Computed values

| formula | symmetry | functional | remark | bulk modulus B [GPa] |
|---|---|---|---|---|
| Ag4In3Sn2Sb | P3m1 | SevenNet-l3i5 (machine-learned potential) | - | 55 |
| CsSmSe<sub>2</sub> | R-3m, no. 166 | DFT (PBEsol) | - | 33 |
| Bi<sub>2</sub>Ag<sub>3</sub>Na<sub>3</sub> | R-3m, no. 166 | MACE-MPA-0 (machine-learned potential) | - | 25 |
| Sn<sub>2</sub>Pb<sub>2</sub>S<sub>3</sub>Se | R-3m, no. 166 | PET-OMAD-S (machine-learned potential) | - | 53 |
| Te<sub>2</sub>AsPCl<sub>2</sub> | Cm, no. 8 | rVV10 | - | 34 |
| Ni<sub>3</sub>CoV<sub>2</sub> | P4/mmm, no. 123 | PET-OMat-S (machine-learned potential) | - | 195 |
| Pd<sub>3</sub>Hf<sub>5</sub> | P4/mmm, no. 123 | PET-OMat-S (machine-learned potential) | - | 130 |
| WZr<sub>6</sub>Sb<sub>2</sub> | P-62m, no. 189 | DFT (PBEsol) | - | 121 |
| Zn<sub>2</sub>Ba<sub>2</sub>Ge | C2/c, no. 15 | r2SCAN meta-GGA | - | 29 |
| Ga<sub>2</sub>CuTe<sub>4</sub> | P-42m, no. 111 | DFT (PBEsol) | - | 39 |
| TiW2TaCo8 | P3m1 | EAM (force field) | - | 198 |
| Ag<sub>3</sub>Mn | Pm-3m, no. 221 | r2SCAN meta-GGA | not the ground state | 100 |
| Ti4CoCu | P4/mmm | MACE-MPA-0 (machine-learned potential) | - | 155 |
| CoTa<sub>4</sub>W<sub>5</sub> | P4/mmm, no. 123 | PET-OMat-S (machine-learned potential) | - | 241 |
| LiRhSe2 | P-3m1 | PET-OMAD-S (machine-learned potential) | - | 60 |
| Zn<sub>2</sub>AgPt<sub>3</sub> | P4/mmm, no. 123 | PET-OMAD-S (machine-learned potential) | - | 181 |